First-principles data

At the harmonic transition-state theory on RPBE//rev-vdW-DF2 level, the reaction Ir(cyclo[C(CH2CH2)CHCHCHCH])(cod)* → Ir(cod)* + cyclo[C(CH2CH2)CHCHCHCH]* on Ir(100) (cod: 1,5-cyclooctadiene) (remark: an adsorbate's ring lies on the surface, and has nearly left its metal; close to its periodic image, so may depend on the cell's size; the barrier may be far too high, as the path may not begin at the reactant's lowest pose; no saddle, as the path falls straight to the products) shows a log10 k_fwd (s⁻¹) at 200 °C of 10.6, a log10 k_fwd (s⁻¹) at 300 °C of 10.9 and a log10 k_fwd (s⁻¹) at 400 °C of 11.2. At the harmonic transition-state theory on rev-vdW-DF2 level, the reaction (CH3)2NNH2* → N(CH3)2* + NH2* on Rh(111) precovered with 6.0 Cl per nm² (1.01 nm² cell) (remark: this method missed its lab check on clean surfaces' barriers; the layer rearranges into a higher form than its reference, and a lower one may exist; may be too fast, as any rise to the separated fragments isn't counted) shows a log10 k_fwd (s⁻¹) at 200 °C of 6.9, a log10 k_fwd (s⁻¹) at 300 °C of 8.2 and a log10 k_fwd (s⁻¹) at 400 °C of 9.1.